Calculated properties

optB86b-vdW on r2SCAN geometries gives a palladium dopant on a zirconium site in ZrSi2 in Cmcm (remark: not checked against measurements) a dissolution energy of Pd with elemental bulk Pd and Zr as reference states of 2.59 eV. HSE06 on r2SCAN geometries predicts that an O atom (neighbours Ga at 1.85 Å (which has 4 O), Ga at 2.00 Å (6 O), Zn at 2.04 Å (4 O), Zn at 2.18 Å (3 O); 2.87 Å from the defect) at an O vacancy (charge 0; the missing O was bonded to 1 Ga and 2 Zn; nearest metals Zn at 1.4 Å, Ga at 1.7 Å, Zn at 1.9 Å, Ga at 3.1 Å and Ga at 3.4 Å) in amorphous Ga-Zn mixed oxide with a molar Ga-to-Zn ratio of 1:1 (remark: such values missed their lab check; a learned potential made the glass; the sign means little, as η is near 1) has a C_Q(¹⁷O) of 2.68 MHz and an EFG asymmetry parameter η of 0.91. PBEsol at r2SCAN's lattice predicts that a lithium interstitial complexed with a copper dopant on a gallium site in zinc blende GaAs (charge -1, C3v symmetry, local vibrational mode: the highest of 2, mainly a stretch of Cu-Li) has a harmonic vibrational frequency (64-site supercell, single k-point) of 374 cm⁻¹. optB88-vdW//rev-vdW-DF2 gives the dissociation of adsorbed HCOOH into adsorbed HCOO and H on Mo(110) at an EtCp precoverage of 2.3 nm⁻² (1.75 nm² surface supercell) (remark: the same calculation in rev-vdW-DF2 missed its lab check on clean surfaces' barriers; any barrier to entering the layer is left out) a transition-state level on the energy profile, with the gas-phase reactant as zero of -1.09 eV. PBEsol on HSE06 geometries predicts that a nitrogen self-interstitial complexed with a scandium dopant on an aluminum site in wurtzite AlN in P63mc (charge +2, spin 1/2, about Cs symmetry, nucleus: N with 3 Al at 1.86 to 1.91 Å and 1 Sc at 2.02 Å, 2.8 Å from the atom with the most spin, mean of 2 alike) has a ¹⁴N isotropic hyperfine coupling constant of 1.33 MHz, a ¹⁴N anisotropic hyperfine constant b (A∥ = a + 2b) of 1.24 MHz, a ¹⁴N quadrupole coupling constant e²qQ/h of -0.99 MHz and a spin-up minus spin-down electron count in the atom's Voronoi cell of 0.021 electrons. ωB97M-V//r2SCAN+rVV10 gives the reaction Hf(NMe2)4* → Hf vacancy + Hf(NMe2)4(g) at a top Hf atom (originally bonded to 6 F; already out on the surface, 6.3 Å from its lattice site) on surface-fluorinated monoclinic HfO2(-111) (F coverage: 18.3 atoms/nm²) (restructured surface, 1.31 nm² supercell) (remark: not checked against measurements; includes a rearrangement of the surface; the surface has many rebuilt forms, and lower ones may exist; the surface is metastable, as it has a lower form) an E_des of the etch product of 3.60 eV. r2SCAN meta-GGA predicts that an O atom (bonded to 3 In; to 4 In without the defect; 2.53 Å from the defect) at an O vacancy with one H 2.6 Å away (charge -1; as H on metal; the missing O was bonded to 4 In; the metals nearest to the vacant site are In at 1.8 Å, In at 2.1 Å, In at 2.3 Å, In at 3.0 Å and In at 3.9 Å) in amorphous In2O3 (remark: such values missed their lab check; a learned potential made the glass; it may ionize in a larger cell; metals trap two of the electrons, and in HSE06 such forms are almost never as stable as charge +1) has a C_Q(¹⁷O) of -4.76 MHz and an EFG asymmetry parameter η of 0.82. PBEsol on rescaled r2SCAN geometries predicts that an unsupported 0.7-nm-thick nanosheet with (112) faces, made of HfAl3 in I4/mmm (D0₂₂ structure, 3 atomic layers) (remark: this method missed its lab check on elements' work functions) has a work function of 4.12 eV. harmonic transition-state theory on RPBE//rev-vdW-DF2 gives *SiH2I → *SiH2 + *I on the Si/Ti-terminated Ti5Si3(0001) facet (remark: the program warned about an electronic state; a lower path, on which other bonds change too, may exist; a much lower path may exist; no saddle was found on the path) a 200 °C forward rate constant, log10(k/s⁻¹) of 2.8, a 300 °C forward rate constant, log10(k/s⁻¹) of 4.7, a 400 °C forward rate constant, log10(k/s⁻¹) of 6.1 and a log10 kb (s⁻¹ per site, unit coverages) at 300 °C of -2.6. ωB97M-V/C-PCM//B3LYP-D4 predicts that Si-N scission by HF with HCl (aqueous, SiCN modeled as the cluster Si(CH3)(NH2)2-NHSiH3) (3 additional explicit water molecules, 1 M preassociated etchant, associative pathway) (remark: this method missed its lab check; no saddle was found, so a constrained structure stands in for it) has a ΔG(TS4) vs. separated reactants (Si–N cleavage, 25 °C) of -74.0 kJ mol⁻¹. HSE06-D3(BJ)//r2SCAN+rVV10 predicts that the etch step (*Ge)(*GeH)GeCl2 + HCl(g) → (*Ge)GeCl3 + *GeH2 (HCl breaking the Ge-Ge chain bond; once the site has reacted with 1 HCl) on H-terminated Ge(110) (one H per surface Ge atom) (1.36 nm² supercell) (remark: r2SCAN+rVV10 missed its lab check on barriers; a higher saddle may lie on the way; other bonds change too; the saddle covers only a later part of the step; the saddle covers only part of the step) has an Ea,rev of 1.23 eV. r2SCAN meta-GGA predicts that an O atom (of a hydroxyl; neighbours Ga at 2.00 Å (which has 5 O), In at 2.13 Å (5 O), In at 2.47 Å (5 O); H at 1.000 Å; 1.0 Å from the defect) at interstitial H (charge +1; as a hydroxyl; nearest metals Zn at 2.5 Å, Ga at 2.5 Å, Zn at 2.5 Å, In at 2.7 Å and In at 2.7 Å) in amorphous In-Ga-Zn-O (In:Ga:Zn = 2:1:2) (remark: such values missed their lab check; a learned potential made the glass; includes a lasting rearrangement of the glass; the sign means little, as η is near 1) has a C_Q(¹⁷O) of -4.86 MHz and an EFG asymmetry parameter η of 0.94.